{"compound": "MnFe₂In₃", "space_group": "P4/mmm", "method": "DFT-PBEsol", "remark": "not the ground state", "lowest optical phonon at the zone centre (negative if imaginary) [cm⁻¹]": 72.88}